{"compound": "transition state of hydrogen in-diffusion at the (0001) surface of ruthenium", "system": "1.7 H atoms/nm², between its most stable site up to 2.15 Å deep and that 2.15 to 4.3 Å deep", "method": "rev-vdW-DF2", "H z-coordinate relative to the top atoms of the clean slab (positive towards vacuum) [Å]": -1.99, "closest hydrogen–ruthenium contact distance [Å]": 1.67, "Bader effective charge of H [e]": -0.17}
{"compound": "subsurface interstitial H under the stepped Mo(321) surface", "system": "1.8 H atoms/nm², most stable site 2.15 to 4.3 Å deep", "method": "rev-vdW-DF2", "H z-coordinate relative to the top atoms of the clean slab (positive towards vacuum) [Å]": -4.85, "closest hydrogen–molybdenum contact distance [Å]": 1.84, "Bader effective charge of H [e]": -0.48}
{"compound": "substitutional H at the Ni site 0.5 Å below the Ni/Si-terminated NiSi(111) surface", "system": "axes b < a < c, H sits at the side of the vacancy, whose formation is included", "method": "rev-vdW-DF2", "remark": "metastable, as the impurity lies lower away from the site", "H z-coordinate relative to the top atoms of the clean slab (positive towards vacuum) [Å]": 0.18, "H displacement from the ideal lattice site [Å]": 1.49, "closest hydrogen–silicon contact distance [Å]": 1.52, "Bader effective charge of H [e]": -0.60, "maximum host-atom displacement [Å]": 0.92}
{"compound": "atomic H on the Ir(111) surface", "system": "the most weakly bound atom of an adsorbed layer of 10.3 H atoms/nm² (6 per cell), with the others left on the surface, most stable site", "method": "rev-vdW-DF2", "H z-coordinate relative to the top atoms of the clean slab (positive towards vacuum) [Å]": 1.67, "closest hydrogen–iridium contact distance [Å]": 1.60, "distance from H to its nearest H neighbor in the adlayer [Å]": 2.08, "Bader effective charge of H [e]": -0.02}
{"compound": "atomic H on the Al-terminated θ-CuAl2(001) surface", "system": "the most weakly bound atom of an adsorbed layer of 9.6 H atoms/nm² (7 per cell), with the others left on the surface, most stable site", "method": "rev-vdW-DF2", "H z-coordinate relative to the top atoms of the clean slab (positive towards vacuum) [Å]": 1.86, "closest hydrogen–aluminum contact distance [Å]": 1.61, "distance from H to its nearest H neighbor in the adlayer [Å]": 2.55, "Bader effective charge of H [e]": -0.65}
{"compound": "subsurface interstitial H under the Al-terminated γ-TiAl(110) surface", "system": "indices of the four-atom cell, 1.5 H atoms/nm², most stable site 2.15 to 4.3 Å deep", "method": "rev-vdW-DF2", "H z-coordinate relative to the top atoms of the clean slab (positive towards vacuum) [Å]": -4.12, "closest hydrogen–titanium contact distance [Å]": 1.77, "closest hydrogen–aluminum contact distance [Å]": 1.82, "Bader effective charge of H [e]": -0.97}
{"compound": "Si-terminated tetragonal MoSi₂(112) with subsurface interstitial H", "system": "1.2 H atoms/nm², most stable site up to 2.15 Å deep", "method": "rev-vdW-DF2", "H z-coordinate relative to the top atoms of the clean slab (positive towards vacuum) [Å]": -2.72, "closest hydrogen–silicon contact distance [Å]": 1.75, "closest hydrogen–molybdenum contact distance [Å]": 1.78, "Bader effective charge of H [e]": -0.53}
{"compound": "transition state for H diffusion into Al/Sc-terminated Al₃Sc(111)", "system": "1.1 H atoms/nm², between its most stable site on the surface and that up to 2.15 Å deep", "method": "rev-vdW-DF2", "H z-coordinate relative to the top atoms of the clean slab (positive towards vacuum) [Å]": -1.12, "closest hydrogen–aluminum contact distance [Å]": 1.86, "closest hydrogen–scandium contact distance [Å]": 2.03, "Bader effective charge of H [e]": -0.93}
{"compound": "subsurface interstitial H under the Si-terminated IrSi(011) surface", "system": "axes b < a < c, the most weakly bound atom of an adsorbed layer of 10.2 H atoms/nm² (8 per cell), with the others left on the surface, most stable site up to 2.15 Å deep", "method": "rev-vdW-DF2", "H z-coordinate relative to the top atoms of the clean slab (positive towards vacuum) [Å]": -1.59, "closest hydrogen–iridium contact distance [Å]": 1.82, "distance from H to its nearest H neighbor in the adlayer [Å]": 2.97, "Bader effective charge of H [e]": -0.04}
{"compound": "transition state for diffusion of H into the Si-terminated tetragonal WSi2(112) surface", "system": "the most weakly bound atom of an adsorbed layer of 9.7 H atoms/nm² (8 per cell), with the others left on the surface, between its most stable site up to 2.15 Å deep and that 2.15 to 4.3 Å deep", "method": "rev-vdW-DF2", "H z-coordinate relative to the top atoms of the clean slab (positive towards vacuum) [Å]": -3.28, "closest hydrogen–tungsten contact distance [Å]": 1.75, "closest hydrogen–silicon contact distance [Å]": 1.79, "distance from H to its nearest H neighbor in the adlayer [Å]": 4.50, "Bader effective charge of H [e]": -0.56}
{"compound": "transition-state structure for H diffusing into Mo₃Si(110) (Si termination)", "system": "1.5 H atoms/nm², between its most stable site on the surface and that up to 2.15 Å deep", "method": "rev-vdW-DF2", "H z-coordinate relative to the top atoms of the clean slab (positive towards vacuum) [Å]": -0.93, "closest hydrogen–molybdenum contact distance [Å]": 1.79, "closest hydrogen–silicon contact distance [Å]": 1.99, "Bader effective charge of H [e]": -0.45}
{"compound": "subsurface interstitial H under the Al-terminated Al3Ta(110) surface", "system": "the most weakly bound atom of an adsorbed layer of 10.0 H atoms/nm² (7 per cell), with the others left on the surface, most stable site up to 2.15 Å deep", "method": "rev-vdW-DF2", "H z-coordinate relative to the top atoms of the clean slab (positive towards vacuum) [Å]": -1.22, "closest hydrogen–tantalum contact distance [Å]": 1.82, "closest hydrogen–aluminum contact distance [Å]": 2.01, "distance d(H–H) to the nearest H [Å]": 2.18, "distance from H to its nearest H neighbor in the adlayer [Å]": 2.18, "Bader effective charge of H [e]": -0.98}